First-principles data

formula & space group & system & method & remark & result \\
\hline
AlH2(iPr-amd) adsorbed on Al-terminated θ-CuAl2(001) & - & iPr-amd: N,N'-diisopropylacetamidinate & detailed balance with unit sticking on r2SCAN+rVV10//rev-vdW-DF2 & the same calculation in rev-vdW-DF2 missed its lab check on binding energies & log₁₀ of the desorption rate coefficient in s⁻¹ at 200 °C -2.0; log₁₀ of the desorption rate coefficient in s⁻¹ at 300 °C 2.1 \\
m-ZrO$_2$ & - & Y$_{\mathrm{Zr}}$–F$_{\mathrm{O}}$ center, charge -1, spin 1/2, on the O site with 3 Zr at a mean 2.09 Å, about C1 symmetry, nucleus: Zr with 7 O at 2.06 to 2.25 Å, 3.4 Å from the atom with the most spin & HSE06 & not checked against measurements & quadrupole interaction constant eQV_zz/h for zirconium-91 -26.3 MHz; η$_Q$ 0.64 \\
oxidative addition Ru(PF$_3$)$_4$(g) + CH$_4$(g) → RuH(CH$_3$)(PF$_3$)$_4$(g) & - & - & transition-state theory with Eckart tunneling on r2SCAN-D4//ωB97X-D3(BJ) & the same calculation in ωB97M-V missed its lab check on rates; may be far slower at low pressure & base-10 logarithm of the limiting high-pressure rate constant k$_∞$ in cm³ molecule⁻¹ s⁻¹ at 100 °C -15.5; base-10 logarithm of the limiting high-pressure rate constant k$_∞$ in cm³ molecule⁻¹ s⁻¹ at 200 °C -15.1; base-10 logarithm of the limiting high-pressure rate constant k$_∞$ in cm³ molecule⁻¹ s⁻¹ at 300 °C -14.8; base-10 logarithm of the limiting high-pressure rate constant k$_∞$ in cm³ molecule⁻¹ s⁻¹ at 400 °C -14.5 \\
Al & Fm$\bar{3}$m, #225 & randomly distributed substitutional S on Al sites, concentration of 2.9 per 100 host sites & LDA on PBEsol geometries & many defects may have changed form on relaxing & Fermi-level DOS per atom 0.39 states/(eV atom) \\
HfZrO$_4$ & Pc, #7 & Si$_{\mathrm{Hf}}$–N$_{\mathrm{O}}$ center, polar orthorhombic phase, Hf and Zr in alternate (001) planes, charge -1, at a 4-fold site of O, C1 symmetry, local vibrational mode: the highest of 3, mainly a stretch of Si-N & PBEsol at r2SCAN's lattice & its lab check passed, but had no case like this & ν$_{harm}$ 976 cm-1 \\
interstitial C at the metastable form of the coincidence interface of NiAl(110) with N-terminated wurtzite AlN(000-1) & - & one solute atom per 0.93 nm², matched at 8:11 surface cells, rotated by 12.4°, AlN strained by 3.7% and -2.7% & r2SCAN & not checked against measurements; an idealized interface, with no sites tried inside the AlN; the clean interface may be only metastable; the fracture surfaces are metastable; the conductor would break within itself first & E$_{seg}$,FS (interstitial site in bulk NiAl, solute on the NiAl fracture surface, negative if favourable) -2.62 eV \\
aqueous conversion of [Fe(C2H8N2)3]³⁺ (octahedral, doublet, ligand bound by 6 amine N) to [Fe(C2H8N2)3]³⁺ (octahedral, sextet, ligand bound by 6 amine N) & - & ligand, in any protonation state: ethylenediamine & r2SCAN-D4/SMD//B3LYP-D4 with no outer waters & not checked against measurements & ΔG° at 25 °C 35.7 kJ/mol \\
aqueous conversion of [Ti(NH3)(OH)4(H2O)] (distorted octahedral, singlet) to [TiO(NH3)(OH)2] (tetrahedral, singlet) & - & mass-balanced with liquid-phase water & PBE0-D3(BJ)/SMD//B3LYP-D4 with no outer waters & not checked against measurements & ΔG° at 25 °C -2.9 kJ/mol \\
wurtzite ZnO & P63mc & In on Zn's site next to N on O's site, in its lowest form at each charge & HSEsol & not checked against measurements & P$_{min}$ (q = 0), lowest principal value of the elastic dipole tensor P$_{ij}$ (P > 0 for expansion) 6.8 eV; P$_2$ (q = 0), elastic dipole tensor eigenvalue with P$_1$ ≤ P$_2$ ≤ P$_3$ (positive for expansion) 7.5 eV; largest principal value of the elastic dipole tensor in charge state 0 (positive for lattice expansion) 7.5 eV \\
Si(100)-(2×1), with one I on each dimer atom & - & etch step (*Si)2(*SiI)SiI → the surface without it + SiI2(g) (SiI2 leaving, with its neighbour's I), 1.18 nm² cell & HSE06-D3(BJ)//r2SCAN+rVV10 & r2SCAN+rVV10 missed its lab check on desorption; a ligand bridges two atoms, which the equation doesn't show; for the first to leave a perfect terrace; includes the strain of a crowded layer; the product is barely a minimum & E$_{des}$ of the gaseous product 1.11 eV \\
clean (100) facet of TiN & - & ordered monolayer of the sulfonic acid C6H6O3S (R-SO3H → RSO3* + ½ H2, R = phenyl), surface density 3.74 molecules per nm², 1 in each cell & r2SCAN+rVV10 on rev-vdW-DF2 geometries & not checked against measurements & energy of reaction per attached molecule starting from the unfunctionalised substrate and the gas (negative if downhill) -3.17 eV; bare-substrate work function 2.80 eV \\
O at an interstitial site in a-InGaZnO$_4$ & - & at a site where it rests at charge 0 as a peroxide ion, with O bonded to Ga at 1.87 Å, Zn at 2.24 Å, and O bonded to Zn at 2.02 Å, Zn at 2.17 Å, In at 2.31 Å, Fermi level at the conduction band minimum, against ½O2 & r2SCAN & a learned potential made the glass; not checked against measurements, and a related check on crystals missed; a single hole may be bound too weakly; one site in one model & ΔE$_f$ (charge -1) 0.10 eV \\